Calculated properties

Ir3SiO8 in Immm by r2SCAN+rVV10 => V/N 9.9 Å³ per atom
ZnHg4Se2Te3 in I-4m2 by SOGGA => V/N 30.6 Å³ per atom
CsPb2F5 in I4/mmm by rev-vdW-DF2 => Hill shear modulus 8.20 GPa, modulus of elasticity (Hill average) 22.55 GPa, elastic stiffness constant C11 89.23 GPa, elastic stiffness constant C12 41.63 GPa, elastic stiffness constant C13 6.37 GPa
MgTa2B6 in P6/mmm by DFT (r2SCAN) => density 9.159 g/cm3, mean NN distance 1.988 Å, lattice parameter a 5.318 Å, c lattice constant 3.339 Å, Ta-site bond length averaged over the 12 nearest neighbours 2.438 Å
yttrium fluoride in P63/mmc by DFT (PBEsol) => orientationally averaged effective hole mass (harmonic average) 2.266 mₑ
SrScNi2Ga2 in P-3m1, keeping the SrScPt2Ga2 lattice by hybrid DFT (HSE06) (remark: doubtful: a control may not isolate what it is meant to, or may not be quite as described) => density of states within about 0.2 eV of the Fermi energy 0.435 states/eV per atom, Hill shear modulus 30.29 GPa, modulus of elasticity (Hill average) 75.57 GPa, elastic stiffness constant C11 122.4 GPa, elastic stiffness constant C12 36.57 GPa, elastic stiffness constant C13 17.65 GPa
Rb2GeSe2O8 in R-3m by SevenNet-l3i5 (machine-learned potential) => elastic stiffness constant C44 15.43 GPa, polycrystalline Poisson's ratio ν (Hill average) 0.301, vL (polycrystal) 3.930 km/s, speed of sound (shear waves, polycrystal) 2.099 km/s, Debye temperature from elastic constants 276.1 K
TiSHI in R3m by DFT (LDA) => orientationally averaged effective hole mass (harmonic average) 1.496 mₑ
Al6GaP4As3 in R3m, (0001) biaxial strain, ε = -0.8% by hybrid DFT (HSE06) => perpendicular strain ε⊥ along the (0001) normal 0.412 %
Ru4Pd4Ni in I4/mmm, +3% uniaxial deformation along [001] by DFT (r2SCAN) => mean ε_trans -1.003 %
MgHgMn2Te4 in R3m by MACE-MPA-0+D3(BJ) (machine-learned potential) (remark: not the ground state) => elastic stiffness constant C44 8.94 GPa, polycrystalline Poisson's ratio ν (Hill average) 0.366, vL (polycrystal) 3.203 km/s, speed of sound (shear waves, polycrystal) 1.470 km/s, Debye temperature from elastic constants 154.0 K
ZnCdSn4O6 in Pm by GAM => me* 0.86 mₑ